Calculated properties

[DLPNO-CCSD(T)/CBS//B3LYP-D4 plus ωB97M-V/SMD solvation] aqueous cleavage of the Si-O bond of SiH(SiH3)2-OH (a cluster model of silicon) by F⁻, microsolvated by 3 extra waters, 1 mol/L etchant, associative route (remark: this method missed its lab check; the change with temperature is unreliable; rough, as its top isn't a saddle): log10 of the per-bond transition state theory rate in s⁻¹ at 80 °C in 1 M etchant = -2.8